DFT results

When Li1 Mn2 Ni2 P12 [P21/m] is calculated with r2SCAN, the ΔHf is -0.38 eV per atom.